{"compound": "PdGeSe", "space_group": "P213", "method": "r2SCAN+rVV10", "density [g cm⁻³]": 7.72, "energy above the convex hull of competing phases [meV per atom]": 28, "cohesive energy [eV per atom]": 4.16}
{"compound": "CaRhAl", "space_group": "Pnma", "method": "r2SCAN meta-GGA", "density [g cm⁻³]": 4.86, "energy above the convex hull of competing phases [meV per atom]": 75, "cohesive energy [eV per atom]": 4.41, "total density of states (TDOS) at EF [per eV per atom]": 0.48}
{"compound": "AgZn2AlSe4", "space_group": "I-4", "method": "r2SCAN+rVV10", "density [g cm⁻³]": 5.17, "energy above the convex hull of competing phases [meV per atom]": 20, "cohesive energy [eV per atom]": 3.39}
{"compound": "SrCa3Cu", "space_group": "P21/m", "method": "r2SCAN meta-GGA", "density [g cm⁻³]": 2.32, "energy above the convex hull of competing phases [meV per atom]": 50, "cohesive energy [eV per atom]": 2.39, "total density of states (TDOS) at EF [per eV per atom]": 0.93}
{"compound": "trigonal lithium hexafluorozirconate", "method": "r2SCAN+D4", "density [g cm⁻³]": 3.72, "energy above the convex hull of competing phases [meV per atom]": -8}
{"compound": "Ge4Se3S", "space_group": "P-1", "method": "r2SCAN+rVV10", "density [g cm⁻³]": 5.04, "energy above the convex hull of competing phases [meV per atom]": 31, "cohesive energy [eV per atom]": 3.65}
{"compound": "Ca2GaSnN", "space_group": "P4/mmm", "method": "HSE06 hybrid DFT", "density [g cm⁻³]": 4.54, "energy above the convex hull of competing phases [meV per atom]": 192}
{"compound": "Cu3Au-type MnZn3", "method": "r2SCAN meta-GGA", "density [g cm⁻³]": 7.53, "energy above the convex hull of competing phases [meV per atom]": -17, "cohesive energy [eV per atom]": 2.00, "total density of states (TDOS) at EF [per eV per atom]": 0.37}
{"compound": "MgTi2O4", "space_group": "P41", "measured": "MgTi2O4 (spinel, Fd-3m): density 4.05 g/cm³ (pycnometry)", "method": "r2SCAN+U", "density [g cm⁻³]": 3.90, "energy above the convex hull of competing phases [meV per atom]": -13}
{"compound": "Cs2In2(Te4O10)(TeO3)2", "space_group": "P-1", "method": "r2SCAN meta-GGA", "density [g cm⁻³]": 5.26, "energy above the convex hull of competing phases [meV per atom]": -13, "cohesive energy [eV per atom]": 3.90}
{"compound": "zinc orthovanadate", "space_group": "P-1", "measured": "Zn3V2O8 (Cmce): density 5000 kg/m³", "method": "r2SCAN+U", "density [g cm⁻³]": 4.42, "energy above the convex hull of competing phases [meV per atom]": 24}
{"compound": "LaCu4Al", "space_group": "Cmmm", "method": "r2SCAN meta-GGA", "density [g cm⁻³]": 7.17, "energy above the convex hull of competing phases [meV per atom]": -4, "cohesive energy [eV per atom]": 4.13, "total density of states (TDOS) at EF [per eV per atom]": 0.48}
{"compound": "FeAs2O6", "space_group": "P-31m", "method": "r2SCAN+U", "density [g cm⁻³]": 5.47, "energy above the convex hull of competing phases [meV per atom]": -22}
{"compound": "SrCa(O2)2", "space_group": "P4/mmm", "method": "r2SCAN meta-GGA", "density [g cm⁻³]": 4.09, "energy above the convex hull of competing phases [meV per atom]": 77}
{"compound": "ZrSnO3", "space_group": "R-3", "method": "r2SCAN+rVV10", "density [g cm⁻³]": 4.97, "energy above the convex hull of competing phases [meV per atom]": 165, "cohesive energy [eV per atom]": 6.30}
{"compound": "jadeite (NaAlSi2O6)", "space_group": "C2/c", "measured": "density 3.34 g/cm³ (jadeite)", "method": "r2SCAN meta-GGA", "density [g cm⁻³]": 3.34, "energy above the convex hull of competing phases [meV per atom]": -6, "cohesive energy [eV per atom]": 6.11}
{"compound": "Ca3GeN3", "space_group": "R-3", "method": "r2SCAN meta-GGA", "density [g cm⁻³]": 3.45, "energy above the convex hull of competing phases [meV per atom]": -2, "cohesive energy [eV per atom]": 4.48}
{"compound": "Li2NiTi4O4(PO4)4", "space_group": "P-1", "method": "r2SCAN+U", "density [g cm⁻³]": 3.43, "energy above the convex hull of competing phases [meV per atom]": 2}
{"compound": "Sc12MgNi6", "space_group": "Im-3", "method": "r2SCAN meta-GGA", "density [g cm⁻³]": 4.08, "energy above the convex hull of competing phases [meV per atom]": 50, "cohesive energy [eV per atom]": 4.38, "total density of states (TDOS) at EF [per eV per atom]": 1.23}
{"compound": "Sr3FeTiO7", "space_group": "I4mm", "method": "r2SCAN+U", "density [g cm⁻³]": 5.21, "energy above the convex hull of competing phases [meV per atom]": 5, "total density of states (TDOS) at EF [per eV per atom]": 0.06}
{"compound": "Te2Se", "space_group": "P63mc", "method": "r2SCAN meta-GGA", "density [g cm⁻³]": 5.79, "energy above the convex hull of competing phases [meV per atom]": 65, "cohesive energy [eV per atom]": 2.31}
{"compound": "Sc5Bi4Te", "space_group": "I4/m", "method": "rev-vdW-DF2", "density [g cm⁻³]": 7.46, "energy above the convex hull of competing phases [meV per atom]": 4, "total density of states (TDOS) at EF [per eV per atom]": 0.32}
{"compound": "PuNbO4", "space_group": "C2/c", "measured": "density 8.29 g/cm³ (monoclinic)", "method": "r2SCAN meta-GGA", "density [g cm⁻³]": 8.45, "energy above the convex hull of competing phases [meV per atom]": -81, "cohesive energy [eV per atom]": 6.77}
{"compound": "PdCrF6", "space_group": "P-1", "method": "r2SCAN+U", "density [g cm⁻³]": 4.72, "energy above the convex hull of competing phases [meV per atom]": 42}
{"compound": "Sr4Ta6O19", "space_group": "I23", "method": "r2SCAN+rVV10", "density [g cm⁻³]": 6.97, "energy above the convex hull of competing phases [meV per atom]": 89, "cohesive energy [eV per atom]": 7.09}
{"compound": "CuGeON", "space_group": "Pmc21", "method": "r2SCAN+rVV10", "density [g cm⁻³]": 5.33, "energy above the convex hull of competing phases [meV per atom]": 125, "cohesive energy [eV per atom]": 4.62}
{"compound": "TcCo2In4", "space_group": "P4/mmm", "method": "r2SCAN meta-GGA", "density [g cm⁻³]": 8.96, "energy above the convex hull of competing phases [meV per atom]": 191, "cohesive energy [eV per atom]": 3.50, "total density of states (TDOS) at EF [per eV per atom]": 0.50}
{"compound": "ZrNi3Zn9", "space_group": "C2/m", "method": "r2SCAN meta-GGA", "density [g cm⁻³]": 8.05, "energy above the convex hull of competing phases [meV per atom]": 4, "cohesive energy [eV per atom]": 2.77, "total density of states (TDOS) at EF [per eV per atom]": 0.37}
{"compound": "La2Ir5B4", "space_group": "Fmmm", "method": "r2SCAN meta-GGA", "density [g cm⁻³]": 13.36, "energy above the convex hull of competing phases [meV per atom]": -15, "cohesive energy [eV per atom]": 7.01, "total density of states (TDOS) at EF [per eV per atom]": 0.26}
{"compound": "LaMn2Ge2", "space_group": "I4/mmm", "method": "r2SCAN meta-GGA", "density [g cm⁻³]": 6.63, "energy above the convex hull of competing phases [meV per atom]": -131, "total density of states (TDOS) at EF [per eV per atom]": 0.42}
{"compound": "LiAl(CO3)2", "space_group": "R-3", "method": "r2SCAN+U", "density [g cm⁻³]": 2.95, "energy above the convex hull of competing phases [meV per atom]": -48}
{"compound": "K2NaGaAs2", "space_group": "Ibam", "measured": "density 3.25 g/cm³ (X-ray density)", "method": "r2SCAN meta-GGA", "density [g cm⁻³]": 3.25, "energy above the convex hull of competing phases [meV per atom]": -47, "cohesive energy [eV per atom]": 2.54}